{"formula": "orthorhombic AsN (arsenic nitride)", "sg": "Cmc21, No. 36", "case": "freestanding sheet, 2 layers", "xc": "rev-vdW-DF2", "average nearest-neighbour interatomic distance [angstrom]": 1.910, "thickness between the outermost atoms [angstrom]": 7.264, "average layer spacing d_avg [angstrom]": 5.087}
{"formula": "hexagonal TaSe2 (tantalum diselenide)", "sg": "P63/mmc, No. 194", "case": "freestanding sheet, 3 layers", "xc": "optB88-vdW", "density of states N(E) averaged over approximately EF ± 0.2 eV [states/eV per atom]": 0.817}
{"formula": "ScNbB2", "sg": "Pmn21", "case": "(100) surface, 4.7 Å film", "xc": "DFT (PBE)", "E_vac − EF [eV]": 3.5}
{"formula": "HfZrO4 (HZO)", "case": "(010)-oriented film, about 10 Å thick (on the ordered crystal's own axes)", "xc": "HSE06@PBE", "IP [eV]": 8.2}
{"formula": "cubic TiCo2Mn", "sg": "Fm-3m, No. 225", "xc": "revPBE", "remark": "doubtful", "density of states N(E) averaged over approximately EF ± 0.2 eV [states/eV per atom]": 0.445, "spin polarization P close to the Fermi level [%]": 52.87}
{"formula": "Sn3S2Se4", "sg": "R3", "case": "sheet, 1 layer", "xc": "DFT (r2SCAN)", "conduction-band effective mass [m_e]": 0.34}
{"formula": "monoclinic BaHgPb", "sg": "C2/m, No. 12", "case": "(001)-oriented surface, 18.3 Å film", "xc": "DFT (PBE)", "E_vac − EF [eV]": 2.8}
{"formula": "trigonal Zr3Se4Te2", "sg": "P3m1, No. 156", "xc": "rVV10", "length of lattice vector a [angstrom]": 3.880, "c lattice constant [angstrom]": 19.21}
{"formula": "tetragonal TaRuN", "sg": "P4/nmm, No. 129", "xc": "DFT (PBE)", "remark": "without LO-TO splitting", "highest Γ-point phonon frequency [cm^-1]": 552}
{"formula": "rhombohedral ScIn2GaO6", "sg": "R3, No. 146", "case": "Mo_{In} (site 2 of 2), 1 in 8", "xc": "DFT (PBE)", "total spin moment per cell [Bohr magnetons]": 2.929}
{"formula": "orthorhombic HfTiGe2", "sg": "Amm2, No. 38", "case": "(010)-oriented surface, 5.8 Å film", "xc": "DFT (PBE)", "surface energy γ [J/m2]": 1.6}
{"formula": "rhombohedral HfZrC2", "sg": "R-3m, No. 166", "case": "(10-10)-oriented surface, 4.7 Å film", "xc": "PET-OMAD-S (machine-learned potential)", "surface energy γ [J/m2]": 3.9}
{"formula": "hcp palladium", "case": "(0001)-oriented surface, 18.5 Å film", "xc": "DFT (PBEsol)", "E_vac − EF [eV]": 5.4, "experiment": "Pd (Fm-3m): work function = 5 eV (polycrystal, outgassed and annealed at high temperature in high vacuum)"}
{"formula": "tetragonal Zr8N5", "sg": "P-4m2, No. 115", "case": "Sn_{Zr} (site 1 of 4), 6.25% Sn", "xc": "DFT (PBEsol)", "density of states N(E) averaged over approximately EF ± 0.4 eV [states/eV per atom]": 0.496}
{"formula": "In3GaSe2S2", "sg": "P3m1", "case": "Pb substituting for In (site 1 of 3), 16.7% Pb", "xc": "DFT-LDA", "computed highest occupied to lowest unoccupied eigenvalue gap [eV]": 0.000}
{"formula": "rhombohedral HgZnSe2", "sg": "R3m, No. 160", "case": "(11-20)-oriented surface, 10.4 Å film", "xc": "DFT (r2SCAN)", "CBM depth below vacuum [eV]": 4.5}